crystal, symmetry, functional, volume [Å3/atom]
Cu3In2GaSe6, "C2, #5", r²SCAN, 24
CoPbSi, "F-43m, #216", r²SCAN, 17
CaAl2As2, "R-3m, #166", r²SCAN, 23